First-principles data

SiHF3 on Si-terminated C54-TiSi2(111) by detailed balance with unit sticking on rev-vdW-DF2 (remark: this method missed its lab check on binding energies; a pose with a barely broken bond is lower; some starts fell apart, so it may be short-lived) → log10(k_des/s⁻¹) at 200 °C 13.6, log10(k_des/s⁻¹) at 300 °C 13.7, log10(k_des/s⁻¹) at 400 °C 13.8
HCHO on Al-terminated Al3Ta(110) by detailed balance with unit sticking on RPBE//rev-vdW-DF2 (remark: the same calculation in rev-vdW-DF2 missed its lab check on binding energies) → log10(k_des/s⁻¹) at 200 °C 9.1, log10(k_des/s⁻¹) at 300 °C 10.5, log10(k_des/s⁻¹) at 400 °C 11.5
cyclo[CH2CH2CH2CH2CHCH] adsorbed on N/Ti-terminated TiN(100) by detailed balance with unit sticking on rev-vdW-DF2 (remark: this method missed its lab check on binding energies) → log10(k_des/s⁻¹) at 200 °C 9.9, log10(k_des/s⁻¹) at 300 °C 10.9, log10(k_des/s⁻¹) at 400 °C 11.7
Si2Cl6(ads) on CoSi2(110) with Co/Si termination by detailed balance with unit sticking on r2SCAN+rVV10//rev-vdW-DF2 (remark: the same calculation in rev-vdW-DF2 missed its lab check on binding energies) → log10(k_des/s⁻¹) at 200 °C 10.5, log10(k_des/s⁻¹) at 300 °C 11.5, log10(k_des/s⁻¹) at 400 °C 12.2
SiH3Cl* on Si-terminated t-MoSi2(112) by detailed balance with unit sticking on r2SCAN+rVV10//rev-vdW-DF2 (remark: the same calculation in rev-vdW-DF2 missed its lab check on binding energies) → log10(k_des/s⁻¹) at 200 °C 11.8, log10(k_des/s⁻¹) at 300 °C 12.2, log10(k_des/s⁻¹) at 400 °C 12.5
Hacac adsorbed on Al/Rh-terminated RhAl(110), Hacac: acetylacetone (enol) by detailed balance with unit sticking on rev-vdW-DF2 (remark: this method missed its lab check on binding energies) → log10(k_des/s⁻¹) at 200 °C 7.6, log10(k_des/s⁻¹) at 300 °C 9.7, log10(k_des/s⁻¹) at 400 °C 11.2
CH3CH2CH3(ads) on NiSi(111) with Ni/Si termination by detailed balance with unit sticking on r2SCAN+rVV10//rev-vdW-DF2 (remark: the same calculation in rev-vdW-DF2 missed its lab check on binding energies) → log10(k_des/s⁻¹) at 200 °C 11.6, log10(k_des/s⁻¹) at 300 °C 12.1, log10(k_des/s⁻¹) at 400 °C 12.4
SiO on Si-terminated Mo5Si3(110) by detailed balance with unit sticking on RPBE//rev-vdW-DF2 (remark: the same calculation in rev-vdW-DF2 missed its lab check on binding energies) → log10(k_des/s⁻¹) at 200 °C -0.3, log10(k_des/s⁻¹) at 300 °C 2.6, log10(k_des/s⁻¹) at 400 °C 4.7
adsorbed CH2NH on Ir(111) by detailed balance with unit sticking on RPBE//rev-vdW-DF2 (remark: the same calculation in rev-vdW-DF2 missed its lab check on binding energies) → log10(k_des/s⁻¹) at 200 °C 8.4, log10(k_des/s⁻¹) at 300 °C 10.1, log10(k_des/s⁻¹) at 400 °C 11.2
adsorbed CH3CCCCH on Mo(110) by detailed balance with unit sticking on rev-vdW-DF2 (remark: this method missed its lab check on binding energies) → log10(k_des/s⁻¹) at 200 °C -41.1, log10(k_des/s⁻¹) at 300 °C -30.6, log10(k_des/s⁻¹) at 400 °C -23.3
adsorbed CH3CH2OH on Ni(111) by detailed balance with unit sticking on optB88-vdW//rev-vdW-DF2 (remark: the same calculation in rev-vdW-DF2 missed its lab check on binding energies) → log10(k_des/s⁻¹) at 200 °C 9.1, log10(k_des/s⁻¹) at 300 °C 10.3, log10(k_des/s⁻¹) at 400 °C 11.1
adsorbed SiBr(CH3)3 on W(110) by detailed balance with unit sticking on rev-vdW-DF2 (remark: this method missed its lab check on binding energies) → log10(k_des/s⁻¹) at 200 °C 8.4, log10(k_des/s⁻¹) at 300 °C 9.6, log10(k_des/s⁻¹) at 400 °C 10.5
adsorbed SiCl2 on Rh(111) by detailed balance with unit sticking on optB88-vdW//rev-vdW-DF2 (remark: the same calculation in rev-vdW-DF2 missed its lab check on binding energies) → log10(k_des/s⁻¹) at 200 °C -17.8, log10(k_des/s⁻¹) at 300 °C -11.8, log10(k_des/s⁻¹) at 400 °C -7.6
adsorbed ZnF2 on Ru(0001) by detailed balance with unit sticking on RPBE//rev-vdW-DF2 (remark: the same calculation in rev-vdW-DF2 missed its lab check on binding energies) → log10(k_des/s⁻¹) at 200 °C 6.1, log10(k_des/s⁻¹) at 300 °C 7.7, log10(k_des/s⁻¹) at 400 °C 8.8
CH4 on Si-terminated NbSi2(10-12) by detailed balance with unit sticking on rev-vdW-DF2 (remark: this method missed its lab check on binding energies) → log10(k_des/s⁻¹) at 200 °C 11.4, log10(k_des/s⁻¹) at 300 °C 11.5, log10(k_des/s⁻¹) at 400 °C 11.5
adsorbed PtO2 on Pt(111) by detailed balance with unit sticking on RPBE//rev-vdW-DF2 (remark: the same calculation in rev-vdW-DF2 missed its lab check on binding energies) → log10(k_des/s⁻¹) at 200 °C -1.0, log10(k_des/s⁻¹) at 300 °C 2.1, log10(k_des/s⁻¹) at 400 °C 4.3
CH3NH2 adsorbed on Si-terminated ZrSi2(021) (axes c < a < b) by detailed balance with unit sticking on r2SCAN+rVV10//rev-vdW-DF2 (remark: the same calculation in rev-vdW-DF2 missed its lab check on binding energies) → log10(k_des/s⁻¹) at 200 °C 5.6, log10(k_des/s⁻¹) at 300 °C 7.5, log10(k_des/s⁻¹) at 400 °C 8.8
SiH2F2 on δ-Ni2Si(100), Ni-terminated, in the b < a < c axis setting by detailed balance with unit sticking on RPBE//rev-vdW-DF2 (remark: the same calculation in rev-vdW-DF2 missed its lab check on binding energies) → log10(k_des/s⁻¹) at 200 °C 4.8, log10(k_des/s⁻¹) at 300 °C 6.8, log10(k_des/s⁻¹) at 400 °C 8.2
CH3F adsorbed on the N termination of epsilon-TaN(10-11) by detailed balance with unit sticking on optB88-vdW//rev-vdW-DF2 (remark: the same calculation in rev-vdW-DF2 missed its lab check on binding energies) → log10(k_des/s⁻¹) at 200 °C 6.5, log10(k_des/s⁻¹) at 300 °C 8.0, log10(k_des/s⁻¹) at 400 °C 9.0
Al(C2H5)2(acac) adsorbed on Al/Ni-terminated NiAl(110), acac: acetylacetonate by detailed balance with unit sticking on rev-vdW-DF2 (remark: this method missed its lab check on binding energies) → log10(k_des/s⁻¹) at 200 °C 9.6, log10(k_des/s⁻¹) at 300 °C 11.6, log10(k_des/s⁻¹) at 400 °C 12.9
HCN/θ-CuAl2(001) (Al-terminated) by detailed balance with unit sticking on rev-vdW-DF2 (remark: this method missed its lab check on binding energies; the surface itself rearranges) → log10(k_des/s⁻¹) at 200 °C -0.6, log10(k_des/s⁻¹) at 300 °C 2.5, log10(k_des/s⁻¹) at 400 °C 4.6
SiH2Cl2/HfSi(210) (Si termination, lattice parameters b < c < a) by detailed balance with unit sticking on r2SCAN+rVV10//rev-vdW-DF2 (remark: the same calculation in rev-vdW-DF2 missed its lab check on binding energies) → log10(k_des/s⁻¹) at 200 °C -1.4, log10(k_des/s⁻¹) at 300 °C 1.7, log10(k_des/s⁻¹) at 400 °C 3.9
Al(C2H5)2Cp adsorbed on Al/Sc-terminated Al3Sc(111) by detailed balance with unit sticking on optB88-vdW//rev-vdW-DF2 (remark: the same calculation in rev-vdW-DF2 missed its lab check on binding energies) → log10(k_des/s⁻¹) at 200 °C 3.3, log10(k_des/s⁻¹) at 300 °C 6.1, log10(k_des/s⁻¹) at 400 °C 8.1
ScBr3 on a ScSi(010) surface terminated by both Sc and Si atoms (indexed with c < a < b) by detailed balance with unit sticking on r2SCAN+rVV10//rev-vdW-DF2 (remark: the same calculation in rev-vdW-DF2 missed its lab check on binding energies; the program warned about an electronic state) → log10(k_des/s⁻¹) at 200 °C -27.0, log10(k_des/s⁻¹) at 300 °C -19.2, log10(k_des/s⁻¹) at 400 °C -13.8